{"formula": "Au4Ba3Ga4", "sg": "Immm", "case": "(112) face", "xc": "r²SCAN", "surface energy [J/m²]": 0.66}
{"formula": "Ga4Sb2SeSn", "sg": "I-4", "xc": "r²SCAN+rVV10", "density [g/cm³]": 5.43, "energy above competing phases [meV/atom]": 58, "cohesive energy [eV/atom]": 3.20}